Simulation summary

Within GGA-PBEsol, Sc2OSeTe in #1 is found to have a formation energy per atom of -1.99 eV atom⁻¹. RhNiCu in #156 was studied in LDA (remark: doubtful: it includes the strain energy of another functional's geometry), where its formation energy per atom equals 0.13 eV atom⁻¹.